[r2SCAN+rVV10] polar orthorhombic HfO2 (space group 29) with cation-site Mn at 3.12% and compensating O vacancies on 1.56% of the O sublattice, stress-free, one quasi-random Hf31MnO63 cell, uniform polarization reversal with the polar and spacer layers swapping roles: mean travel of the anions relative to the cations = 0.555 Å, effective charge of an anion over its travel = -1.95 e